Simulation summary

We ran transition-state theory on r2SCAN+rVV10 on the reaction Si2H6(g) + H* → SiH3* + SiH4(g) (exchange with a surface group; the molecule's Si atom gives one of its own H atoms to the leaving group, and takes the surface's) at a surface Si atom on Si(001)-(2×1):H at an in-plane strain of +1.5% (2.44 nm² cell) (remark: not checked against measurements) and found that its log10 of the rate constant of crossing the barrier in s⁻¹ (from the adsorbed state, 800 °C) is 3.9.

When the reaction Ge (second layer) + Si (top layer) → Ge (top layer) + Si (second layer) (direct exchange between the top two layers; the two bonded atoms swap places directly, with no adatom or vacancy to help) on Si(001)-(2×1):H at an in-plane strain of +1.5% (2.44 nm² cell) is calculated with transition-state theory on HSE06-D3(BJ)//r2SCAN+rVV10 (remark: not checked against measurements; a bare dimer is flat rather than buckled in some state; on this stretched face a flat dimer may be lower), the log10 of the rate constant of crossing the barrier in s⁻¹ (400 °C) is -13.5, the log10 of the rate constant of crossing the barrier in s⁻¹ (600 °C) is -7.0, the log10 of the rate constant of crossing the barrier in s⁻¹ (800 °C) is -3.0 and the log10 of the rate constant of crossing the barrier in s⁻¹ (1000 °C) is -0.2.

When the reaction O-H* + (O)2AlCl* → (O)3Al* + HCl (later ligand exchange; following O-H* + AlCl3 → O-AlCl2* + HCl and then O-H* + O-AlCl2* → (O)2AlCl* + HCl; the grafted Al is bonded to two O and one OH of the surface) on amorphous SiO2 with 4.1 OH per nm² (1.45 nm² cell) is calculated with transition-state theory on rev-vdW-DF2//r2SCAN+rVV10 (remark: r2SCAN+rVV10 missed its lab check on barriers; one patch of a glass that a learned potential made; the products lie above the transition state), the log10 of the rate constant of crossing the barrier in s⁻¹ (100 °C) is 1.5, the log10 of the rate constant of crossing the barrier in s⁻¹ (200 °C) is 4.0, the log10 of the rate constant of crossing the barrier in s⁻¹ (300 °C) is 5.6 and the log10 of the rate constant of crossing the barrier in s⁻¹ (400 °C) is 6.7.